formula & symmetry & functional & result & measured \\
\hline
monoclinic ordered P₂Se₀.₂₅S₀.₇₅ & Cm, No. 8 & r2SCAN+D3(BJ) & D_calc 2.936 g/cc; nearest-neighbor distance averaged over all atoms 2.202 Å; length of lattice vector a 10.52 Å; unit-cell parameter b 6.562 Å; cell length c 7.547 Å; β (conventional cell) 113.4 deg & - \\
orthorhombic ordered Zn₀.₅Cd₀.₅Br₂ & P222₁, No. 17 & r²SCAN & D_calc 4.203 g/cc; nearest-neighbor distance averaged over all atoms 2.489 Å; length of lattice vector a 5.936 Å; unit-cell parameter b 11.27 Å; mean distance d_avg of the 2 nearest atoms from the Br site 2.522 Å & - \\
CaO & F-43m & r²SCAN & D_calc 2.629 g/cc; nearest-neighbor distance averaged over all atoms 2.257 Å; length of lattice vector a 5.213 Å; shortest Ca nearest-neighbor distance 2.257 Å & CaO (lime, Fm-3m): density 3.37 g/cm³ \\
monoclinic Ba₂SrZnS₄ & P2/m, No. 10 & r²SCAN & D_calc 4.182 g/cc; nearest-neighbor distance averaged over all atoms 2.866 Å; length of lattice vector a 7.539 Å; unit-cell parameter b 4.138 Å; cell length c 7.598 Å; β (conventional cell) 111.4 deg & - \\
MoPd3 & P63/mmc & r²SCAN & D_calc 11.59 g/cc; nearest-neighbor distance averaged over all atoms 2.696 Å; length of lattice vector a 5.476 Å; cell length c 4.581 Å; mean distance d_avg of the 12 nearest atoms from the Pd site 2.764 Å & - \\
monoclinic Ca₃In₃S₃I₂Cl & Cm, No. 8 & r2SCAN+rVV10 & D_calc 3.860 g/cc; nearest-neighbor distance averaged over all atoms 2.866 Å; length of lattice vector a 7.072 Å; unit-cell parameter b 12.24 Å; cell length c 8.780 Å; β (conventional cell) 105.7 deg & - \\
Hf4Ta4Se3S & I4mm & r2SCAN+D3(BJ) & D_calc 12.27 g/cc; nearest-neighbor distance averaged over all atoms 2.693 Å; length of lattice vector a 4.906 Å; average first-shell bond length around the Hf site 2.963 Å & - \\
Fe3RuSi4 & Im-3m & r²SCAN & D_calc 7.299 g/cc; nearest-neighbor distance averaged over all atoms 2.414 Å; length of lattice vector a 5.576 Å; mean Fe–neighbor distance (8 nearest neighbors) 2.414 Å; mean Ru–neighbor distance (8 nearest neighbors) 2.414 Å & - \\
tetragonal Mg₄RhAg & P4/mmm, No. 123 & r²SCAN & D_calc 4.746 g/cc; nearest-neighbor distance averaged over all atoms 2.761 Å; mean distance d_avg of the 8 nearest atoms from the Rh site 2.694 Å & - \\
orthorhombic ordered Ti₀.₅Zr₀.₅O₂ & Pmc2₁, No. 26 & r²SCAN & D_calc 3.021 g/cc; nearest-neighbor distance averaged over all atoms 1.901 Å; length of lattice vector a 3.871 Å; unit-cell parameter b 9.396 Å; cell length c 6.140 Å; mean distance d_avg of the 5 nearest atoms from the Zr site 2.031 Å & Ti0.5Zr0.5O2 (orthorhombic, Pbcn): density 5.15 g/cm³ (theoretical density from unit cell) \\
rhombohedral SnGeSb₂S₅ & R3m, No. 160 & rVV10 & D_calc 4.375 g/cc; nearest-neighbor distance averaged over all atoms 2.694 Å; length of lattice vector a 3.953 Å; cell length c 50.06 Å; average first-shell bond length around the S site 2.816 Å & - \\
hexagonal TaNb₅C₆ & P6̄, No. 174 & r²SCAN & D_calc 8.131 g/cc; nearest-neighbor distance averaged over all atoms 2.166 Å; length of lattice vector a 5.313 Å; cell length c 5.995 Å; mean Ta–neighbor distance (3 nearest neighbors) 2.191 Å; mean Nb–neighbor distance (3 nearest neighbors) 2.184 Å & - \\
tetragonal MgAl₂Te₄ & I422, No. 97 & r²SCAN & D_calc 4.590 g/cc; nearest-neighbor distance averaged over all atoms 2.735 Å; length of lattice vector a 7.986 Å; cell length c 6.679 Å; mean distance d_avg of the 8 nearest atoms from the Mg site 3.375 Å & - \\
trigonal Hf₃SSe₃Te₂ & P3m1, No. 156 & r2SCAN+rVV10 & D_calc 7.371 g/cc; nearest-neighbor distance averaged over all atoms 2.687 Å; length of lattice vector a 3.797 Å; cell length c 19.11 Å; mean distance d_avg of the 6 nearest atoms from the Hf site 2.719 Å & - \\
trigonal Ge₂O & P3̄m1, No. 164 & r²SCAN & D_calc 5.977 g/cc; nearest-neighbor distance averaged over all atoms 2.285 Å; length of lattice vector a 2.872 Å; cell length c 6.273 Å; mean distance d_avg of the 3 nearest atoms from the Ge site 2.285 Å & - \\
Ti2Rh & I4/mmm & r²SCAN & D_calc 7.232 g/cc; nearest-neighbor distance averaged over all atoms 2.676 Å; length of lattice vector a 3.049 Å; cell length c 9.810 Å; mean distance d_avg of the 12 nearest atoms from the Rh site 2.801 Å & a = 3.078, c = 9.882 Å (MoSi2 type); Ti2Rh (phase not stated): density 6.76 g/cm³ \\